First-principles data

According to optB88-vdW, Ga3 Y1 (Pm3̄m) (with the lattice vectors of YAl₃) has a density of states N(E) averaged over approximately EF ± 0.2 eV of 0.421 states/eV per atom, a Voigt–Reuss–Hill shear modulus of 36.30 GPa, a VRH-averaged elastic modulus E of 92.66 GPa, an elastic stiffness c11 of 117.0 GPa, an elastic stiffness c12 of 44.95 GPa and an elastic stiffness c44 of 36.47 GPa. According to DFT-PBEsol, Fe1 Mn2 Ni1 (P4mm) (remark: doubtful) has a density of states N(E) averaged over approximately EF ± 0.2 eV of 1.146 states/eV per atom, a mean carrier speed at the Fermi energy of 2.915 10⁵ m/s, a spin polarisation near the Fermi level of 20.58 % and a maximum site-projected spin moment of 1.760 Bohr magnetons. According to DFT-PBE, InB4AsSb4 (R3m) has a density of states N(E) averaged over approximately EF ± 0.2 eV of 0.235 states/eV per atom. According to DFT (LDA), C2 Ta1 Zr1 (R3̄m) has a density of states N(E) averaged over approximately EF ± 0.2 eV of 0.284 states/eV per atom and a mean carrier speed at the Fermi energy of 7.178 10⁵ m/s. According to DFT-PBE, Co1 La1 Pd1 Si2 (I4̄m2) has a density of states N(E) averaged over approximately EF ± 0.2 eV of 0.581 states/eV per atom, a spin polarisation near the Fermi level of -2.40 % and a maximum site-projected spin moment of 0.963 Bohr magnetons. At the DFT-PBE level, Hf3 N4 V1 (Pm3̄m) (remark: doubtful) shows a density of states N(E) averaged over approximately EF ± 0.2 eV of 0.623 states/eV per atom. According to DFT-r2SCAN, Mn6SnGeC2 (P4/mmm) (remark: doubtful: the average over energy may be far from the value at the Fermi level itself, and can even change the other way) has a density of states N(E) averaged over approximately EF ± 0.2 eV of 0.788 states/eV per atom and a spin polarisation near the Fermi level of -38.28 %. At the GFN1-xTB (tight binding) level, C3 Ge2 (R3̄m) shows a density of states N(E) averaged over approximately EF ± 0.2 eV of 0.194 states/eV per atom. According to vdW-DF2, Ag1 Au1 Cl6 Cs2 (Fm3̄m) has a density of states N(E) averaged over approximately EF ± 0.2 eV of 0.238 states/eV per atom. At the DFT-r2SCAN level, Ge2 Si2 Ti1 V1 (F222) (with the lattice vectors of HfTiGe₂Si₂) shows a density of states N(E) averaged over approximately EF ± 0.2 eV of 0.406 states/eV per atom. According to DFT-PBE, B1 C1 V1 (P6̄m2) (biaxially strained by +2.4% in the (112̄0) plane) has a density of states N(E) averaged over approximately EF ± 0.2 eV of 0.603 states/eV per atom and a mean carrier speed at the Fermi energy of 3.999 10⁵ m/s. At the DFT-PBE level, Ag1 Ni1 (Pm3̄m) (remark: doubtful) shows a density of states N(E) averaged over approximately EF ± 0.2 eV of 1.294 states/eV per atom and a spin polarisation near the Fermi level of -69.75 %. At the DFT-PBEsol level, B2 Fe1 Ni1 (I4̄m2) shows a density of states N(E) averaged over approximately EF ± 0.2 eV of 0.605 states/eV per atom, a spin polarisation near the Fermi level of -51.61 % and a maximum site-projected spin moment of 0.968 Bohr magnetons. According to WC, hcp Ta (P6₃/mmc) has a density of states N(E) averaged over approximately EF ± 0.2 eV of 1.257 states/eV per atom. At the SCAN level, 4H-Ag (P6₃/mmc) (initial structure: P63/mmc) shows a density of states N(E) averaged over approximately EF ± 0.2 eV of 0.264 states/eV per atom and a mean carrier speed at the Fermi energy of 14.13 10⁵ m/s. At the DFT-PBEsol level, Ge1 Si4 Sn3 (Cmm2) (biaxially strained by -0.8% in the (001) plane) shows a density of states N(E) averaged over approximately EF ± 0.2 eV of 0.049 states/eV per atom, a strain energy per atom of 1.220 meV per atom and an average in-plane stress (tensile positive) of -0.889 GPa. At the DFT-PBEsol level, As1 Nb2 P3 Ta2 (Cm) ((010) biaxial strain, ε∥ = +2.4%, ε⊥ = 0) shows a density of states N(E) averaged over approximately EF ± 0.2 eV of 0.144 states/eV per atom, a strain energy per atom of 23.69 meV per atom and an average in-plane stress (tensile positive) of 9.731 GPa. According to r2SCAN+rVV10, a 2D form of S3 Se1 Sn1 Ti1 has a density of states N(E) averaged over approximately EF ± 0.2 eV of 0.168 states/eV per atom. At the rSCAN level, C3 Hf1 Si3 Sn1 (Cm) shows a density of states N(E) averaged over approximately EF ± 0.2 eV of 0.237 states/eV per atom. At the DFT-r2SCAN level, NaLiPd6 (C2/m) (+1% biaxial strain in the (001) plane) shows a density of states N(E) averaged over approximately EF ± 0.2 eV of 1.051 states/eV per atom, a strain energy per atom of 1.112 meV per atom and an average in-plane stress (tensile positive) of 1.299 GPa. According to SCAN, C4 Mo1 Nb1 W2 (Pmm2) has a density of states N(E) averaged over approximately EF ± 0.2 eV of 0.343 states/eV per atom. According to DFT-PBE, N2 Ti1 W1 (P6̄m2) (biaxially strained by +2% in the (0001) plane) (remark: doubtful: the average over energy may be far from the value at the Fermi level itself, and can even change the other way) has a density of states N(E) averaged over approximately EF ± 0.2 eV of 0.460 states/eV per atom. At the LDA+SOC level, Ga2TeSe (Cm) shows a density of states N(E) averaged over approximately EF ± 0.2 eV of 0.023 states/eV per atom. At the DFT-PBEsol level, Cu1 Ni2 Sn1 (F4̄3m) shows a density of states N(E) averaged over approximately EF ± 0.2 eV of 0.546 states/eV per atom and a mean carrier speed at the Fermi energy of 6.252 10⁵ m/s. According to DFT-PBEsol, La1 Ni1 Zn2 (Cmmm) (uniaxial strain ∥ [010]: +1.2%) has a density of states N(E) averaged over approximately EF ± 0.2 eV of 0.645 states/eV per atom and a uniaxial stress (+ tensile, − compressive) of 0.869 GPa. According to RPBE, Ge4 Ni1 Pd3 (Pm) (under an applied pressure of 7.5 GPa) has a density of states N(E) averaged over approximately EF ± 0.2 eV of 0.291 states/eV per atom. At the DFT-PBE level, Mn1 Ru3 (P2/m) (with the lattice vectors of MnFe₃) shows a density of states N(E) averaged over approximately EF ± 0.2 eV of 1.104 states/eV per atom, a mean carrier speed at the Fermi energy of 3.271 10⁵ m/s, a spin polarisation near the Fermi level of 22.29 % and a maximum site-projected spin moment of 1.706 Bohr magnetons. According to DFT-PBE, Co1 Ge1 Ni1 Si1 (Pmc2₁) (+3% strain along the [100] axis, no transverse cell relaxation) has a density of states N(E) averaged over approximately EF ± 0.2 eV of 0.343 states/eV per atom, a strain energy per atom of 5.306 meV per atom and a uniaxial stress (+ tensile, − compressive) of 4.611 GPa. According to rev-vdW-DF2, CdSiSb2 (P4/mmm) has a density of states N(E) averaged over approximately EF ± 0.2 eV of 0.466 states/eV per atom. According to DFT-r2SCAN, CuZr (Cmcm) has a density of states N(E) averaged over approximately EF ± 0.2 eV of 0.895 states/eV per atom, a mean carrier speed at the Fermi energy of 2.485 10⁵ m/s and a relative total energy (Cm phase taken as zero) of 10.44 meV per atom. At the DFT (LDA) level, Ni1 Pd1 (R3̄m) (with the lattice vectors of CoNi) shows a density of states N(E) averaged over approximately EF ± 0.2 eV of 1.478 states/eV per atom, a mean carrier speed at the Fermi energy of 3.392 10⁵ m/s, a spin polarisation near the Fermi level of -53.73 % and a maximum site-projected spin moment of 0.663 Bohr magnetons. According to DFT (LDA), C3 Ge1 Sn4 (R3m) has a density of states N(E) averaged over approximately EF ± 0.2 eV of 0.144 states/eV per atom.